First-principles data

Calculations on Lu₂CAt₂ (space group P-3m1) with LDA yield a computed energy band gap of 0.00 eV.
Calculations on Ca₃MgO₁₂ (space group C2) with HSE06 yield a computed energy band gap of 5.11 eV.
Calculations on a Sc₆SiSe₅(0 1 0) slab (space group C2/m) (11.5 Å film) with HSE06 yield a computed energy band gap of 0.00 eV.
With r2SCAN+SOC, we obtain for Sc₃CuAl₂ (space group P4/mmm) a computed energy band gap of 0.00 eV.
Calculations on La₄SiGeBr₄ (space group P2/m) with HSE12 yield a computed energy band gap of 0.79 eV.
Calculations on a lutetium pyrogermanate(1 1 0) slab (space group C2/m) (16.1 Å film) with PBEsol yield a computed energy band gap of 3.44 eV.
Calculations on MgSc₅Cu₄Ni₂ (space group Cm) with PBEsol yield a computed energy band gap of 0.00 eV.
Calculations on a SrMgAuAg(11-20) slab (space group R3m) (9.4 Å film) with HSE06 yield a computed energy band gap of 0.00 eV.
With MS-B86bl, we obtain for a MnAgAl₂(1 1 0) slab (space group P4/mmm) (5.9 Å film) a computed energy band gap of 0.00 eV.
Calculations on a FrAsSe₃(1 0 0) slab (space group P2₁) (19.8 Å film) with rMS-RPBEl yield a computed energy band gap of 0.99 eV.
With TM, we obtain for a Sc₃Zr(0001) slab (space group P6₃/mmc) (10.1 Å film) a computed energy band gap of 0.00 eV.
With HISS, we obtain for a Hf₂CuSi₄(0 0 1) slab (space group Cmcm) (9.1 Å film) a computed energy band gap of 0.00 eV.
Calculations on NiCuSn₆ (space group R-3) with HSE06 yield a computed energy band gap of 0.00 eV.
Calculations on the (010) surface of V5Ge (space group Cmmm) (18.4 Å film) with HSE06 yield a computed energy band gap of 0.00 eV.
With HSE06, we obtain for a RbCl₂F(1 1 0) slab (space group P4/mmm) (16.8 Å film) a computed energy band gap of 4.20 eV.
Calculations on CsRb₂Au₃SbAs (space group R3m) with PBEsol yield a computed energy band gap of 1.06 eV.
Calculations on the (100) surface of SrMgAu5 (space group I-4m2) (10.7 Å film) with PBEsol yield a computed energy band gap of 0.00 eV.
With rev-vdW-DF2, we obtain for a rhodium(III) oxide(1 0 0) slab (space group Pbcn) (7.2 Å film) a computed energy band gap of 0.42 eV. Experimentally, bulk Rh2O3 (I, R-3c) has a band gap of 1.4 eV.
With HISS, we obtain for a BaIn₃Bi(1 0 0) slab (space group I4mm) (4.9 Å film) a computed energy band gap of 0.00 eV.
With HSE06, we obtain for an Au₅Cu₆Zn(0 0 1) slab (space group Immm) (11.8 Å film) a computed energy band gap of 0.00 eV.
With r2SCAN, we obtain for RhPt₃ (space group P4/mmm) a computed energy band gap of 0.00 eV.
With r2SCAN, we obtain for Fe₄NiInGa (space group Cm) a computed energy band gap of 0.00 eV.
Calculations on Ag4Al (space group I4/m) with HISS yield a computed energy band gap of 0.00 eV.
With B3LYP, we obtain for Ge₂Mg₂S₃Te (space group Cm) a computed energy band gap of 1.79 eV.